First-principles data

LiCd2GaSe3S (Cm)
functional: MACE-MPA-0 (machine-learned potential)
formation energy: -0.79 eV/atom

NaBaHgBi(110) surface (F-43m), 11.3 Å thick layer
functional: HISS+SOC
computed band gap: 0.67 eV

LiZrNiIn (F-43m), neutral indium monovacancy (VIn), 32-atom host supercell, chemical potentials taken from the elemental phases
functional: DFT-PBEsol
formation energy: 4.35 eV

Sc4RhPd2Au(10-10) surface (R-3m), 4.0 Å thick layer
functional: DFT-HSE06
density of states within about 0.2 eV of the Fermi level: 0.511 states/eV per atom

WPt14Pd (P4/mmm), neutral Pt vacancy (site 5 of 5), 32-atom cell, from the pure elements
functional: DFT-HSE06
remark: doubtful: it includes the strain energy of another functional's geometry
formation energy: 1.28 eV

CuTiGe (P6_3mc), neutral antisite copper on the germanium sublattice (CuGe), 36-atom host supercell, chemical potentials taken from the elemental phases
functional: DFT-HSE06
remark: doubtful: it includes the strain energy of another functional's geometry
formation energy: 1.14 eV

Sc4SbTe3 (Cmmm), bismuth atom occupying an antimony lattice site (BiSb), 1 out of 4
functional: DFT-PBEsol
substitution energy: 0.64 eV

ordered SnS0.5Se1.5 (P2/m), nanosheet, 2-layer
functional: DFT-HSE06
electron affinity: 5.03 eV

Ni2MnGa (I4/mmm)
functional: DFT-r2SCAN
net magnetic moment: 1.10 μB/atom
measured: Ni2MnGa (Fm-3m): saturation moment per atom = 1.05 μB

CuZnBi (Cmcm)
functional: rVV10
remark: without LO-TO splitting
highest zone-center phonon frequency: 208 cm-1

Zr3Zn3N (Fd-3m), hafnium atom occupying a zirconium lattice site (HfZr), 1 out of 12
functional: WC
remark: doubtful: it includes the strain energy of another functional's geometry
substitution energy: 0.08 eV

CsLiCdO2 (P-1)
functional: DFT-HSE06
lattice constant a: 3.678 Å
lattice constant b: 6.052 Å
lattice constant c: 8.430 Å
density: 5.391 g/cm³
mean distance to the nearest neighbour: 2.256 Å
shortest distance between two atoms: 1.974 Å